Computed values

Task: estimate the r2SCAN result for PdPt8Al2 (C2/m, monoclinic).
Answer: average volume per atom 14.9 Å3/atom

Task: estimate the r2SCAN result for Sr2Au4Ge3As (P-4m2, tetragonal).
Answer: nearest-neighbour bond length d(Au–Ge) 2.52 angstrom, nearest-neighbour bond length d(Au–As) 2.67 angstrom and nearest-neighbour bond length d(Sr–Ge) 3.45 angstrom

Task: estimate the r2SCAN result for AcSbO4 (P21/c, monoclinic).
Answer: number of 5p electrons per antimony atom in filled states 1.1, occupied Sb 5p band center relative to the valence band maximum -4.26 eV, number of 2p electrons per oxygen atom in filled states 4.9 and occupied O 2p band center relative to the valence band maximum -1.95 eV

Q: What does r2SCAN give for Sc4SbPTe2 (P2/m, monoclinic)?
A: The elastic modulus c46 is 16.0 GPa.

Q: What does r2SCAN give for Ba5AlRh2O11 (Pnma, orthorhombic)?
A: The electric field gradient V_zz at Al is -1.81 ×10²¹ V/m², the η_Q(Al) is 0.64, the Al quadrupolar coupling constant C_Q (absolute value) is 6.41 MHz and the highest ν_NQR(Al) is 1.80 MHz.

Task: estimate the r²SCAN+U result for K2NpPuBr8 (P-1, triclinic).
Answer: magnetization M 0.75 μB/atom

Task: estimate the r²SCAN+rVV10 result for C15H11NS (Cmc21, orthorhombic).
Answer: elastic modulus c11 32.2 GPa, elastic modulus c12 8.6 GPa, elastic modulus c13 4.6 GPa, elastic modulus c22 18.4 GPa, elastic modulus c23 7.7 GPa and elastic modulus c33 17.7 GPa

Task: estimate the r2SCAN result for La3Ni8In (R3m, rhombohedral).
Answer: shear modulus μ 35.0 GPa, E-modulus 95.5 GPa, negative ratio of transverse to axial strain 0.36, crystal density 8.83 g/cm^3, inverse volume compressibility 117 GPa and Ranganathan–Ostoja-Starzewski anisotropy index 0.31

Task: estimate the r2SCAN result for YNi2Al2 (I4/mmm, tetragonal).
Answer: ω_p 5.81 eV, Fermi velocity v_F (rms) 5.65 ×10⁵ m/s, ρλ 8.61 ×10⁻¹⁶ Ω m², ω_p,min 4.40 eV, max. plasma freq. 6.40 eV and resistivity–mean free path product along the best axis 6.97 ×10⁻¹⁶ Ω m²

Q: What does r2SCAN give for Ag3AuZn3 (Cmmm)?
A: The ω_p is 6.27 eV, the Fermi velocity v_F (rms) is 9.23 ×10⁵ m/s, the ρλ is 12.4 ×10⁻¹⁶ Ω m², the ω_p,min is 5.58 eV, the max. plasma freq. is 6.63 eV and the resistivity–mean free path product along the best axis is 11.6 ×10⁻¹⁶ Ω m².

Q: What does r2SCAN give for Zr6ZnBi (Pm-3, cubic)?
A: The zirconium site moment is 0.09 Bohr magnetons.

Task: estimate the r2SCAN result for Ta2Ni2Zn (P4/mbm, tetragonal).
Answer: elastic modulus c11 293 GPa, elastic modulus c12 138 GPa, elastic modulus c13 187 GPa, elastic modulus c33 276 GPa, elastic modulus c44 105 GPa and elastic modulus c66 112 GPa

Task: estimate the r2SCAN result for Sc4HfN4 (R-3m).
Answer: electric field gradient V_zz at Hf 1.23 ×10²¹ V/m², η_Q(Hf) 0.00, Hf quadrupolar coupling constant C_Q (absolute value) 100 MHz and highest ν_NQR(Hf) 21.5 MHz

Q: What does r2SCAN give for Nb2W3B2 (C2/m)?
A: The B quadrupolar coupling constant C_Q (absolute value) is 0.305 MHz and the highest ν_NQR(B) is 0.155 MHz.

Q: What does r²SCAN + SOC give for Sc3SeI4Cl3 (P3m1, trigonal)?
A: The r2SCAN gap with SOC is 1.75 eV.

Task: estimate the r²SCAN+rVV10 result for Hg3HfSe2Cl6 (P-3m1, trigonal).
Answer: calculated minimum direct energy gap 3.43 eV and calculated band gap with SOC 3.30 eV

Task: estimate the r2SCAN result for Sr4Cu2Al3 (C2/m, monoclinic).
Answer: bulk elastic modulus 29 GPa

Q: What does r2SCAN give for ScAl2Si (I4/mmm, tetragonal)?
A: The DOS at E_F is 0.27 per eV per atom.

Q: What does r²SCAN+U shifted to the HSE06 gap give for Sr3TiVO7 (I4mm)?
A: The calculated E_onset − E_g is 2.22 eV, the photon energy at which the direct absorption coefficient reaches 10 μm⁻¹ is 4.45 eV, the direct absorption coefficient at 589 nm is 0.00 per μm and the ideal solar cell efficiency for a 0.5 μm thick absorber with direct absorption only is 0.6 %.

Q: What does r2SCAN give for cubic KYb3F10?
A: The number of 2p electrons per fluorine atom in filled states is 5.6 and the occupied F 2p band center relative to the valence band maximum is -2.92 eV.

Q: What does r²SCAN+U give for LaMn7O12 (C2/m, monoclinic)?
A: The ⟨V_Bader⟩(La) is 16.2 Å³, the ⟨V_Bader⟩(Mn) is 8.2 Å³ and the ⟨V_Bader⟩(O) is 11.4 Å³.

Task: estimate the r²SCAN+U result for NaAc4Co3O12 (Im-3, cubic).
Answer: ΔE_f -2.51 eV per atom

Q: What does r2SCAN give for Pt2B (Pnnm, orthorhombic)?
A: The bulk elastic modulus is 241 GPa.

Task: estimate the r2SCAN result for SrPdPt2Si2 (P-3m1, trigonal).
Answer: average Bader charge of Sr 1.45 e, average Bader charge of Pd -0.14 e, average Bader charge of Pt -1.57 e and average Bader charge of Si 0.92 e